Calculated properties

MgLu2S4 (I4_1/amd), Au_Mg, 1/4 substitution
functional: DFT (PBEsol)
a-axis length: 7.635 Å
average bond length at the dopant site (4 nearest neighbors): 2.461 Å
per-atom volume change ΔV/V0: -0.406 %

L12 Ag3In, V_In[0], 32-atom host supercell, Ag-rich regime
functional: PBE+D4
remark: doubtful: it includes the strain energy of another functional's geometry
E_f: 1.13 eV

MnP-type NiSi (Pnma), (001) surface, 8.3 Å film
functional: DFT (PBEsol)
surface energy: 2.13 J/m2

BaCu2Se2 (I4/mmm), Se_i[0], 25-site supercell, all Δμ = 0 relative to the elemental phases
functional: SCAN
remark: doubtful: it includes the strain energy of another functional's geometry
E_f: 2.17 eV